Calculated properties

crystal	system	theory	remark	result
a-InGaZnO4 model prepared by cooling at 270 K/ps	Zn atom (bonded to 6 O at 1.98 to 2.42 Å), sample 7, generated by quenching, no defect introduced	r²SCAN	such values missed their lab check; a learned potential made the glass	⁶⁷Zn quadrupolar coupling constant C_Q -22.2 MHz; ηQ 0.06
amorphous mixed oxide of indium, gallium and zinc in the atomic proportions 1:1:2	Zn atom (bonded to 4 O at 1.85 to 2.38 Å), sample 5, generated by quenching, no defect introduced	r²SCAN	such values missed their lab check; a learned potential made the glass	⁶⁷Zn quadrupolar coupling constant C_Q -40.2 MHz; ηQ 0.87
amorphous mixed oxide of indium, gallium and zinc in the atomic proportions 4:1:1	Zn atom (bonded to 5 O; to 4 O without the defect; 3.07 Å from the defect) at an O vacancy holding one H (charge -1; as H on metal; the missing O was bonded to 3 In and 1 Ga; nearest metals In at 1.6 Å, In at 1.7 Å, In at 2.5 Å, In at 3.3 Å and In at 3.4 Å)	r²SCAN	such values missed their lab check; a learned potential made the glass; it may ionize in a larger cell; metals trap two of the electrons, and in HSE06 such forms are almost never as stable as charge +1	⁶⁷Zn quadrupolar coupling constant C_Q -26.4 MHz; ηQ 0.81
amorphous In-Zn mixed oxide with a molar In-to-Zn ratio of 1:2	Zn atom (bonded to 5 O; 3.74 Å from the defect) at an O vacancy holding one H (charge +1; as H on metal; the missing O was bonded to 2 In and 2 Zn; nearest metals Zn at 1.9 Å, In at 2.1 Å, In at 2.3 Å, Zn at 2.9 Å and Zn at 3.5 Å)	r²SCAN	such values missed their lab check; a learned potential made the glass	⁶⁷Zn quadrupolar coupling constant C_Q 20.6 MHz; ηQ 0.52
amorphous In-Zn mixed oxide with a molar In-to-Zn ratio of 1:3	Zn atom (bonded to 4 O; 2.68 Å from the defect) at interstitial H (charge +1; as a hydroxyl; nearest metals Zn at 2.5 Å, Zn at 2.5 Å, Zn at 2.6 Å, Zn at 2.6 Å and Zn at 2.6 Å)	LAK on r2SCAN geometries	such values missed their lab check; a learned potential made the glass; includes a lasting rearrangement of the glass	⁶⁷Zn quadrupolar coupling constant C_Q 18.6 MHz
amorphous mixed oxide of indium, gallium and zinc in the atomic proportions 5:1:6	Zn atom (bonded to 4 O; 3.88 Å from the defect) at interstitial H (charge -1; as a hydroxyl; nearest metals Zn at 2.4 Å, Zn at 2.5 Å, Zn at 2.5 Å, Ga at 2.7 Å and In at 2.8 Å)	r²SCAN	such values missed their lab check; a learned potential made the glass; it may ionize in a larger cell; metals trap two of the electrons, and in HSE06 such forms are almost never as stable as charge +1; includes a lasting rearrangement of the glass	⁶⁷Zn quadrupolar coupling constant C_Q -27.1 MHz; ηQ 0.25
amorphous In-Zn mixed oxide with a molar In-to-Zn ratio of 1:5	Zn atom (bonded to 3 O and 1 H; to 4 O without the defect; 1.76 Å from the defect) at an O vacancy holding one H (charge -1; as H on metal; the missing O was bonded to 4 Zn; nearest metals Zn at 1.8 Å, Zn at 1.9 Å, Zn at 2.4 Å, Zn at 2.6 Å and Zn at 3.2 Å)	r²SCAN	such values missed their lab check; a learned potential made the glass; it may ionize in a larger cell; metals trap two of the electrons, and in HSE06 such forms are almost never as stable as charge +1	⁶⁷Zn quadrupolar coupling constant C_Q -14.1 MHz; ηQ 0.64
amorphous mixed oxide of indium, gallium and zinc in the atomic proportions 2:1:1	Zn atom (bonded to 4 O at 1.86 to 2.00 Å), sample 4, generated by quenching, no defect introduced	HSE06 on r2SCAN geometries	such values missed their lab check; a learned potential made the glass	⁶⁷Zn quadrupolar coupling constant C_Q -24.9 MHz
amorphous Ga-Zn oxide (Ga:Zn = 1:5)	Zn atom (bonded to 3 O at 1.85 to 1.91 Å), defect-free, quenched sample 1	LAK on r2SCAN geometries	such values missed their lab check; a learned potential made the glass	⁶⁷Zn quadrupolar coupling constant C_Q 55.9 MHz
amorphous In-Zn oxide (In:Zn = 1:1)	Zn atom (bonded to 4 O; 3.14 Å from the defect) at an O vacancy (charge +2; the missing O was bonded to 2 In and 2 Zn; nearest metals Zn at 2.1 Å, In at 2.3 Å, In at 2.5 Å, Zn at 3.0 Å and Zn at 3.1 Å)	LAK on r2SCAN geometries	such values missed their lab check; a learned potential made the glass	⁶⁷Zn quadrupolar coupling constant C_Q 31.2 MHz
amorphous mixed oxide of indium, gallium and zinc in the atomic proportions 3:1:2	Zn atom (bonded to 4 O at 1.92 to 2.02 Å), sample 3, generated by quenching, no defect introduced	r²SCAN	such values missed their lab check; a learned potential made the glass	⁶⁷Zn quadrupolar coupling constant C_Q 19.6 MHz; ηQ 0.37
amorphous In-Zn mixed oxide with a molar In-to-Zn ratio of 5:1	Zn atom (neighbours O at 1.97, 1.97 and 2.03 Å; H at 1.65 Å; nearest metal In at 2.93 Å; 1.65 Å from the defect) at interstitial H (charge -1; as H on metal; nearest metals Zn at 1.6 Å, In at 1.9 Å, In at 2.9 Å, Zn at 3.1 Å and In at 3.5 Å)	LAK on r2SCAN geometries	such values missed their lab check; a learned potential made the glass; usually not the lowest form at this charge	⁶⁷Zn quadrupolar coupling constant C_Q 15.2 MHz; ηQ 0.57
amorphous mixed oxide of indium, gallium and zinc in the atomic proportions 1:3:6	Zn atom (bonded to 4 O at 1.98 to 2.09 Å), sample 2, generated by quenching, no defect introduced	r2SCAN with semicore states	such values missed their lab check; a learned potential made the glass	⁶⁷Zn quadrupolar coupling constant C_Q 29.0 MHz
amorphous Ga-Zn mixed oxide with a molar Ga-to-Zn ratio of 1:2	Zn atom (bonded to 4 O; 3.71 Å from the defect) at interstitial H (charge -1; as a hydroxyl; nearest metals Ga at 2.3 Å, Zn at 2.4 Å, Ga at 2.7 Å, Ga at 2.8 Å and Zn at 2.9 Å)	r²SCAN	such values missed their lab check; a learned potential made the glass; metals trap two of the electrons, and in HSE06 such forms are almost never as stable as charge +1	⁶⁷Zn quadrupolar coupling constant C_Q -16.4 MHz; ηQ 0.69
amorphous mixed oxide of indium, gallium and zinc in the atomic proportions 1:2:1	Zn atom (bonded to 4 O; 3.75 Å from the defect) at an O vacancy holding one H (charge -1; as H on metal; the missing O was bonded to 1 In, 1 Ga and 1 Zn; nearest metals Ga at 1.7 Å, In at 2.1 Å, Zn at 2.5 Å, Ga at 2.9 Å and Ga at 3.1 Å)	r²SCAN	such values missed their lab check; a learned potential made the glass; it may ionize in a larger cell; metals trap two of the electrons, and in HSE06 such forms are almost never as stable as charge +1	⁶⁷Zn quadrupolar coupling constant C_Q 24.3 MHz; ηQ 0.80
amorphous mixed oxide of indium, gallium and zinc in the atomic proportions 5:1:3	Zn atom (bonded to 4 O at 1.88 to 2.27 Å), sample 2, generated by quenching, no defect introduced	HSE06 on r2SCAN geometries	such values missed their lab check; a learned potential made the glass	⁶⁷Zn quadrupolar coupling constant C_Q 42.1 MHz
amorphous mixed oxide of indium, gallium and zinc in the atomic proportions 3:2:1	Zn atom (bonded to 4 O; 3.68 Å from the defect) at interstitial H (charge +1; as a hydroxyl; nearest metals Ga at 2.4 Å, Zn at 2.5 Å, Ga at 3.1 Å, In at 3.2 Å and Zn at 3.7 Å)	HSE06 on r2SCAN geometries	such values missed their lab check; a learned potential made the glass	⁶⁷Zn quadrupolar coupling constant C_Q 20.9 MHz
amorphous Ga-Zn oxide (Ga:Zn = 5:1)	Zn atom (bonded to 4 O at 1.93 to 2.32 Å), defect-free, quenched sample 1	r2SCAN with semicore states	such values missed their lab check; a learned potential made the glass	⁶⁷Zn quadrupolar coupling constant C_Q 29.5 MHz
amorphous In-Ga-Zn oxide (In:Ga:Zn = 1:1:4)	Zn atom (bonded to 4 O; 3.29 Å from the defect) at interstitial H (charge -1; as a hydroxyl; nearest metals Ga at 2.4 Å, Zn at 2.5 Å, Zn at 2.6 Å, Ga at 2.8 Å and Ga at 3.0 Å)	LAK on r2SCAN geometries	such values missed their lab check; a learned potential made the glass; it may ionize in a larger cell; metals trap two of the electrons, and in HSE06 such forms are almost never as stable as charge +1	⁶⁷Zn quadrupolar coupling constant C_Q 14.2 MHz
amorphous mixed oxide of indium, gallium and zinc in the atomic proportions 2:1:3	Zn atom (bonded to 4 O; 3.65 Å from the defect) at an O vacancy holding one H (charge +1; as H on metal; the missing O was bonded to 2 In, 1 Ga and 1 Zn; nearest metals In at 2.1 Å, In at 2.3 Å, Ga at 2.3 Å, Zn at 3.0 Å and Zn at 3.4 Å)	HSE06 on r2SCAN geometries	such values missed their lab check; a learned potential made the glass	⁶⁷Zn quadrupolar coupling constant C_Q -33.9 MHz